Simulation summary

compound, case, method, remark, result
Mo(111) slab with an AlCl adsorbate layer, periodic surface cell of 1.2 square nanometres, RPBE//rev-vdW-DF2, not checked against measurements; at best metastable in rev-vdW-DF2, "average E_ads at 0.8 adsorbates/nm², negative for exothermic adsorption -3.05 eV"
"chd (1,3-cyclohexadiene) adsorbed on Ru(10-15)", "1.69 nm² cell, chd: 1,3-cyclohexadiene", RPBE//rev-vdW-DF2, "not checked against measurements; at best metastable in rev-vdW-DF2; a forced packing, past saturation", "average E_ads at 4.1 adsorbates/nm², negative for exothermic adsorption 0.54 eV"
adlayer of tmeda on Ni(111), "1.32 nm² cell, tmeda: tetramethylethylenediamine", rev-vdW-DF2, not checked against measurements, "average E_ads at 0.8 adsorbates/nm², negative for exothermic adsorption -1.68 eV; average E_ads at 1.5 adsorbates/nm², negative for exothermic adsorption -1.44 eV; average E_ads at 2.3 adsorbates/nm², negative for exothermic adsorption -1.12 eV; average E_ads at 3.0 adsorbates/nm², negative for exothermic adsorption -0.98 eV"
an adlayer of CO on Al/Ni-terminated NiAl(110), 0.94 nm² cell, r2SCAN+rVV10//rev-vdW-DF2, "not checked against measurements; a forced packing, past saturation", "average E_ads at 14.9 adsorbates/nm², negative for exothermic adsorption -0.74 eV; average E_ads at 17.0 adsorbates/nm², negative for exothermic adsorption -0.47 eV"
Co(0001) slab with a PF₃ adsorbate layer, periodic surface cell of 0.85 square nanometres, RPBE//rev-vdW-DF2, "not checked against measurements; at best metastable in rev-vdW-DF2; a forced packing, past saturation", "average E_ads at 7.1 adsorbates/nm², negative for exothermic adsorption 0.78 eV"
NO on Si-terminated t-WSi₂(112), periodic surface cell of 1.24 square nanometres, optB88-vdW//rev-vdW-DF2, not checked against measurements; the surface itself rearranges; at best metastable in rev-vdW-DF2, "average E_ads at 6.4 adsorbates/nm², negative for exothermic adsorption -2.72 eV; average E_ads at 7.2 adsorbates/nm², negative for exothermic adsorption -2.64 eV; average E_ads at 9.6 adsorbates/nm², negative for exothermic adsorption -2.24 eV"
adlayer of tmeda on Si-terminated CoSi2(111), "1.49 nm² cell, tmeda: tetramethylethylenediamine", rev-vdW-DF2, not checked against measurements, "average E_ads at 0.7 adsorbates/nm², negative for exothermic adsorption -1.73 eV; average E_ads at 1.3 adsorbates/nm², negative for exothermic adsorption -1.53 eV; average E_ads at 2.7 adsorbates/nm², negative for exothermic adsorption -1.26 eV"
adlayer of AlF on Al-terminated γ-TiAl(110), periodic surface cell of 1.37 square nanometres, r2SCAN+rVV10//rev-vdW-DF2, not checked against measurements; the slab's lower magnetic state isn't used, "average E_ads at 0.7 adsorbates/nm², negative for exothermic adsorption -2.62 eV; average E_ads at 2.2 adsorbates/nm², negative for exothermic adsorption -2.57 eV; average E_ads at 4.4 adsorbates/nm², negative for exothermic adsorption -2.62 eV; average E_ads at 8.8 adsorbates/nm², negative for exothermic adsorption -2.62 eV; average E_ads at 9.5 adsorbates/nm², negative for exothermic adsorption -2.62 eV"
an adlayer of AlF on Ir(211), 1.09 nm² cell, optB88-vdW//rev-vdW-DF2, not checked against measurements, "average E_ads at 16.4 adsorbates/nm², negative for exothermic adsorption -3.21 eV"
adsorbate layer of C₆H₆ on Al₃Ti(110) with Al termination, periodic surface cell of 1.87 square nanometres, optB88-vdW//rev-vdW-DF2, not checked against measurements, "average E_ads at 0.5 adsorbates/nm², negative for exothermic adsorption -0.59 eV; average E_ads at 1.1 adsorbates/nm², negative for exothermic adsorption -0.60 eV; average E_ads at 1.6 adsorbates/nm², negative for exothermic adsorption -0.61 eV; average E_ads at 2.1 adsorbates/nm², negative for exothermic adsorption -0.62 eV"
adsorption layer of NH₃ on the (10-11) facet of epsilon-phase TaN with nitrogen termination, periodic surface cell of 1.12 square nanometres, rev-vdW-DF2, not checked against measurements; the program warned about an electronic state, "average E_ads at 7.1 adsorbates/nm², negative for exothermic adsorption -0.84 eV"
an adlayer of CH3 on Si-terminated C49-TiSi2(021) (axes a < c < b), 1.36 nm² cell, RPBE//rev-vdW-DF2, not checked against measurements, "average E_ads at 0.7 adsorbates/nm², negative for exothermic adsorption -2.16 eV; average E_ads at 3.7 adsorbates/nm², negative for exothermic adsorption -2.02 eV; average E_ads at 5.2 adsorbates/nm², negative for exothermic adsorption -1.97 eV; average E_ads at 7.4 adsorbates/nm², negative for exothermic adsorption -1.89 eV; average E_ads at 8.8 adsorbates/nm², negative for exothermic adsorption -1.69 eV"
Pt(111) slab with a N(CH₃)₃ adsorbate layer, periodic surface cell of 1.29 square nanometres, rev-vdW-DF2, -, "average E_ads at 0.8 adsorbates/nm², negative for exothermic adsorption -1.42 eV; average E_ads at 1.6 adsorbates/nm², negative for exothermic adsorption -1.27 eV; average E_ads at 2.3 adsorbates/nm², negative for exothermic adsorption -1.15 eV; average E_ads at 3.1 adsorbates/nm², negative for exothermic adsorption -0.95 eV"
Zn-covered W(110) surface (atomic Zn adlayer), periodic surface cell of 1.14 square nanometres, optB88-vdW//rev-vdW-DF2, not checked against measurements; at best metastable in rev-vdW-DF2; lies above a mixture of thinner and denser layers in rev-vdW-DF2, "average E_ads at 14.9 adsorbates/nm², negative for exothermic adsorption -1.59 eV"
adsorbate layer of CO on Al₃Ta(110) with Al termination, periodic surface cell of 1.4 square nanometres, RPBE//rev-vdW-DF2, not checked against measurements, "average E_ads at 0.7 adsorbates/nm², negative for exothermic adsorption -0.51 eV; average E_ads at 2.2 adsorbates/nm², negative for exothermic adsorption -0.45 eV; average E_ads at 4.3 adsorbates/nm², negative for exothermic adsorption -0.37 eV; average E_ads at 6.5 adsorbates/nm², negative for exothermic adsorption -0.36 eV; average E_ads at 8.6 adsorbates/nm², negative for exothermic adsorption -0.31 eV; average E_ads at 10.8 adsorbates/nm², negative for exothermic adsorption -0.25 eV"
adsorbate layer of CH₃ on NbSi₂(10-12) with Si termination, periodic surface cell of 1.53 square nanometres, RPBE//rev-vdW-DF2, not checked against measurements; the surface itself rearranges, "average E_ads at 6.5 adsorbates/nm², negative for exothermic adsorption -1.87 eV; average E_ads at 7.8 adsorbates/nm², negative for exothermic adsorption -1.69 eV; average E_ads at 9.1 adsorbates/nm², negative for exothermic adsorption -1.52 eV"